{"formula": "bare Cu(111)", "case": "methanesulfonic acid adsorbed, 0.88 nm² cell, gas at 10 Pa", "xc": "transition-state theory on optB88-vdW//r2SCAN+rVV10", "remark": "not checked against measurements", "log10 of the equilibrium fractional coverage by the intact molecule at 250 °C, ignoring reactions": -7.2}
{"formula": "OH-terminated amorphous Ta2O5 (4.7 OH nm⁻²)", "case": "MoCl5 adsorbed on a full inhibitor layer of acetylacetone (enol) (bound by Hacac + OH* → C5H7O2* + H2O; 3.1 per nm²), less one molecule per cell,, 1.27 nm² periodic slab, gas held at 10 Pa", "xc": "transition-state theory on HSE06-D3(BJ)//r2SCAN+rVV10", "remark": "not checked against measurements; one patch of a glass that a learned potential made; the slab has a lower form; with estimated vibrations", "log10 of the equilibrium fractional coverage by the intact molecule at 400 °C, ignoring reactions": -1.7}
{"formula": "OH-terminated amorphous SiO2 (4.1 OH nm⁻²)", "case": "HfCl4 adsorbed on a full inhibitor layer of bis(dimethylamino)dimethylsilane (bound by SiMe2(NMe2)2 + H* → SiC4H12N* + C2H7N; 2.1 per nm²), 1.45 nm² periodic slab, gas held at 10 Pa", "xc": "transition-state theory on r2SCAN+rVV10", "remark": "not checked against measurements; one patch of a glass that a learned potential made; the slab has a lower form; with estimated vibrations", "log10 of the equilibrium fractional coverage by the intact molecule at 250 °C, ignoring reactions": -3.2}
{"formula": "pristine Ru(0001)", "case": "bis(ethylcyclopentadienyl)ruthenium adsorbed on a full inhibitor layer of acetylacetone (enol) (bound by Hacac → C5H7O2* + ½ H2; 2.5 per nm²), less one molecule per cell,, 1.57 nm² periodic slab, gas held at 10 Pa", "xc": "transition-state theory on r2SCAN+rVV10", "remark": "not checked against measurements; with estimated vibrations", "log10 of the equilibrium fractional coverage by the intact molecule at 250 °C, ignoring reactions": -4.4}
{"formula": "amorphous Si3N4 with 4.3 NH2 and 4.3 NH per nm²", "case": "tricarbonyl(trimethylenemethane)ruthenium adsorbed on a full inhibitor layer of hexafluoroacetylacetone (enol) (bound by Hhfac + NH2* → C5HO2F6* + NH3; 1.7 per nm²), 1.16 nm² cell, gas at 10 Pa", "xc": "transition-state theory on HSE06-D3(BJ)//r2SCAN+rVV10", "remark": "not checked against measurements; one patch of a glass that a learned potential made; the slab has a lower form; with estimated vibrations", "log10 of the equilibrium fractional coverage by the intact molecule at 250 °C, ignoring reactions": -10.2}
{"formula": "pristine W(110)", "case": "thiophene adsorbed, 1.13 nm² periodic slab, gas held at 10 Pa", "xc": "transition-state theory on rev-vdW-DF2//r2SCAN+rVV10", "remark": "this method missed its lab check on desorption", "log10 of the equilibrium fractional coverage by the intact molecule at 250 °C, ignoring reactions": 0.0}
{"formula": "OH-terminated amorphous HfO2 (6.7 OH nm⁻²)", "case": "(cyclopentadienyl)tris(dimethylamido)hafnium adsorbed on a full inhibitor layer of hexanethiol (bound by HexSH + OH* → C6H13S* + H2O; 4.2 per nm²), less one molecule per cell,, 1.19 nm² periodic slab, gas held at 10 Pa", "xc": "transition-state theory on HSE06-D3(BJ)//r2SCAN+rVV10", "remark": "not checked against measurements; one patch of a glass that a learned potential made; the reference layer relaxed to a lower form; with estimated vibrations", "log10 of the equilibrium fractional coverage by the intact molecule at 250 °C, ignoring reactions": -7.1}
{"formula": "bare TiN(100)", "case": "bis(cyclopentadienyl)ruthenium adsorbed on a full inhibitor layer of butanethiol (bound by BuSH → C4H9S* + ½ H2; 5.6 per nm²), 1.78 nm² cell, gas at 10 Pa", "xc": "transition-state theory on r2SCAN+rVV10", "remark": "not checked against measurements; the reference layer relaxed to a lower form; with estimated vibrations", "log10 of the equilibrium fractional coverage by the intact molecule at 250 °C, ignoring reactions": -8.8}
{"formula": "pristine Mo(110)", "case": "MoO2Cl2 adsorbed on a full inhibitor layer of phenol (bound by phenol → C6H5O* + ½ H2; 2.6 per nm²), 1.54 nm² periodic slab, gas held at 10 Pa", "xc": "transition-state theory on optB88-vdW//r2SCAN+rVV10", "remark": "not checked against measurements; with estimated vibrations", "log10 of the equilibrium fractional coverage by the intact molecule at 400 °C, ignoring reactions": -9.8}
{"formula": "OH-terminated amorphous Al2O3 (7.2 OH nm⁻²)", "case": "tricarbonyl(trimethylenemethane)ruthenium adsorbed on a full inhibitor layer of bis(dimethylamino)dimethylsilane (bound by SiMe2(NMe2)2 + H* → SiC4H12N* + C2H7N; 1.8 per nm²), 1.11 nm² periodic slab, gas held at 10 Pa", "xc": "transition-state theory on ωB97M-V//r2SCAN+rVV10", "remark": "not checked against measurements; one patch of a glass that a learned potential made; the slab has a lower form; with estimated vibrations", "log10 of the equilibrium fractional coverage by the intact molecule at 250 °C, ignoring reactions": -8.7}
{"formula": "H-terminated Si(100)-(2×1), one H per surface dimer atom", "case": "tetrakis(dimethylamido)molybdenum adsorbed, 1.18 nm² periodic slab, gas held at 10 Pa", "xc": "transition-state theory on rev-vdW-DF2//r2SCAN+rVV10", "remark": "not checked against measurements; an electron probably moves on adsorption", "log10 of the equilibrium fractional coverage by the intact molecule at 250 °C, ignoring reactions": -8.4}
{"formula": "hydroxylated monoclinic ZrO2(-111), with 4.5 bridging OH per nm², carrying the product of O-H* + RuCp2 → O-Ru(C5H5)* + CpH", "case": "H2 adsorbed, 1.33 nm² periodic slab, gas held at 10 Pa", "xc": "transition-state theory on r2SCAN+rVV10", "remark": "not checked against measurements; the precursor's own reaction is doubtful", "log10 of the equilibrium fractional coverage by the intact molecule at 250 °C, ignoring reactions": -8.5}